DFT results

Calculations on the (11-20) surface of Ba2ZnAl [R3m] (8.9 Å film) with HSE06 hybrid DFT yield a WF of 2.59 eV.